Q: What does DFT (PBE) give for a slab model of the (110) surface of K (~11 Å thick, outermost K replaced by Mg)?
A: The theoretical VBM–CBM gap is 0.00 eV.

Task: estimate the PET-OMat-S (machine-learned potential) result for NaLi3Cl4 (Pm-3m).
Answer: compression modulus 30 GPa

Q: What does vdW-DF-C09 give for the (0001) face of GaInO3 (R-3, rhombohedral) (14.1-Å-thick slab)?
A: The CBM depth below vacuum is 4.57 eV.

Task: estimate the DFT (PBE) result for substitutional bismuth on the hafnium site (BiHf) in monoclinic HfO2 (P21/c, monoclinic) (substituted fraction x = 1/8).
Answer: lattice constant a 5.214 Å, lattice parameter b 5.251 Å, c 5.417 Å, mean distance between the dopant and its 7 nearest neighbours 2.291 Å and lattice volume change on a per-atom basis 3.140 %

Experimentally, TiO2 (rutile, P42/mnm) has a mean surface energy of 2.2 J/m² (surface enthalpy).
Task: estimate the Buckingham (force field) result for the (10-11) face of TiO2 (P6222, hexagonal) (7.8-Å-thick slab).
Answer: E_surf 0.36 J/m^2

Q: What does PBE+D3 give for a two-dimensional structure of GaInSSe (P3m1, trigonal) (1L)?
A: The theoretical VBM–CBM gap is 1.36 eV.

Experiment gives Cs (Im-3m) a shear modulus of 0.67 GPa (bcc, 298 K, annealed), a Young's modulus of 1.7 GPa (bcc, 298 K), a C11 of 2.47 GPa (bcc), a C12 of 2.06 GPa (cubic, single crystal, 78 K) and a C44 of 1.48 GPa (bcc, single crystal, 78 K).
Task: estimate the DFT (PBE) result for bcc Cs.
Answer: average DOS within approximately ±0.4 eV of the Fermi level 0.853 states/eV per atom, VRH shear modulus G 2.94 GPa, Young's modulus (Voigt–Reuss–Hill average) 7.83 GPa, stiffness matrix element C11 9.64 GPa, stiffness matrix element C12 6.89 GPa and stiffness matrix element C44 4.84 GPa

Q: What does r2SCAN meta-GGA give for the (110) surface of PtNi4Al5 (P4/mmm) (8.2 Å film)?
A: The theoretical VBM–CBM gap is 0.00 eV.

Q: What does WC give for a neutral Te vacancy (next to 2 Bi and 1 Sb) in a sheet of Bi2Sb2SeTe5 (20-atom cell) (remark: doubtful)?
A: The CBM depth below vacuum is 4.42 eV.

Task: estimate the GFN1-xTB (tight binding) result for a neutral tin-site vacancy (VSn) in ordered Sn0.125Si0.875 (Cm, monoclinic) (calculated in a cell of 32 atoms).
Answer: theoretical HOMO-LUMO gap 0.000 eV

Q: What does rev-vdW-DF2 give for a sheet of CoSb2Te4 (R-3m) (1 layer)?
A: The average nearest-neighbor distance ⟨d_NN⟩ is 2.837 Å, the distance between the outermost atomic planes is 10.49 Å and the lattice constant a is 4.081 Å.

Q: What does r2SCAN meta-GGA give for a neutral Zr-on-Ni antisite in D019 ZrNi3 (P63/mmc) (24-atom cell)?
A: The average DOS within approximately ±0.4 eV of the Fermi level is 0.504 states/eV per atom.

Q: What does DFT (PBEsol) give for the (110) surface of HfSnS4 (Imma) (10.2 Å film)?
A: The CBM depth below vacuum is 5.10 eV.

Q: What does PET-OMat-S (machine-learned potential) give for the (11-20) face of TiSiC2 (P3m1, trigonal) (8.1-Å-thick slab)?
A: The E_surf is 1.77 J/m^2.

Q: What does DFT-LDA give for the (010) face of Ca2Si2As3Br3 (Cm, monoclinic) (8.2-Å-thick slab) (remark: doubtful: it includes the strain energy of another functional's geometry)?
A: The E_surf is 0.27 J/m^2.

Task: estimate the PBE+D3(BJ) result for Mg2GeSiO6 (R3).
Answer: m_h* (harmonic average over directions) 2.259 m0

Q: What does PBEsol+D3 give for a neutral aluminum-site vacancy (VAl) (site 3 of 6) in Al6GaPAs6 (Imm2, orthorhombic) (relative to the pure elements, supercell of 28 atoms) (remark: doubtful: it includes the strain energy of another functional's geometry)?
A: The ΔE_f is 4.06 eV.

Task: estimate the WC result for Sn substituting for Sb in Al4SbP3 (P-43m) (1 in 4) (remark: doubtful: it includes the strain energy of another functional's geometry).
Answer: ΔE_sub 1.61 eV

Q: What does DFT (PBE) give for Si substituting for Sb (site 1 of 4) in Al3AsSb2 (P3m1) (1 in 12) (remark: doubtful)?
A: The total spin magnetic moment of the cell is 0.106 μ_B and the largest single-site spin moment (m_max) is 0.014 μ_B.

Q: What does r2SCAN+D3(BJ) give for a sheet of WMoS2Se2 (Cm) (1 layer)?
A: The average electron effective mass is 0.42 m0.

Task: estimate the r2SCAN meta-GGA result for a neutral nitrogen interstitial (N_i) in Al5GaN3As3 (P3m1, trigonal) (calculated in a cell of 48 atoms).
Answer: maximum host-atom displacement 0.335 Å

Task: estimate the DFT-LDA result for the (10-10) face of w-BN (P63mc, hexagonal) (4.4-Å-thick slab) (remark: doubtful: it includes the strain energy of another functional's geometry).
Answer: E_surf 0.47 J/m^2

Task: estimate the DFT (PBEsol) result for MgBC (P-6m2).
Answer: cell volume per atom 8.7 Å^3/atom

Task: estimate the DFT (PBEsol) result for substitutional gallium on the tin site (GaSn) (12-fold site) in Sn2Cd3Ag3 (Pmm2, orthorhombic) (25% Ga-doped) (remark: doubtful).
Answer: lattice constant a 4.712 Å and c 5.623 Å

Task: estimate the DFT (PBE) result for a neutral sulfur-site vacancy (VS) (site 3 of 6) in a sheet of Bi3SbS6 (calculated in a cell of 30 atoms).
Answer: ionization energy 5.19 eV

Q: What does DFT-LDA give for a two-dimensional structure of ReMoSe4?
A: The average DOS within approximately ±0.4 eV of the Fermi level is 0.367 states/eV per atom.

Task: estimate the DFT (PBE) result for CsSbF6 (R-3, rhombohedral).
Answer: theoretical VBM–CBM gap 5.50 eV

Task: estimate the r2SCAN meta-GGA result for a neutral sulfur-site vacancy (VS) (site 1 of 3) in ordered ZrS1.5Se0.5 (P3m1, trigonal) (calculated in a cell of 24 atoms).
Answer: average DOS within approximately ±0.4 eV of the Fermi level 0.256 states/eV per atom

Task: estimate the rev-vdW-DF2 result for a neutral F interstitial in TiMoTe4 (P-6m2) (under +1.5% of biaxial strain in the (0001) plane, 24-atom cell, from the pure elements).
Answer: ΔE_f -2.81 eV

Task: estimate the r2SCAN meta-GGA result for the (100) surface of BaCdSbF (P4/nmm) (4.6 Å film).
Answer: ionization energy 3.66 eV

Task: estimate the HSE06 hybrid DFT result for CoFeCrScO6 (R3, rhombohedral).
Answer: net magnetic moment μ 0.80 μ_B/atom

Q: What does rSCAN give for a neutral Al interstitial in AuAlC2N4 (C2/m) (24-atom cell) (remark: doubtful)?
A: The total spin magnetic moment of the cell is 0.111 μ_B and the largest single-site spin moment (m_max) is 0.007 μ_B.